## PON in I212121
r²SCAN results
net moment: 0.00 μB per atom

## LaIBr2 in Cmcm
r²SCAN+rVV10 results
volume: 32.4 Å³ per atom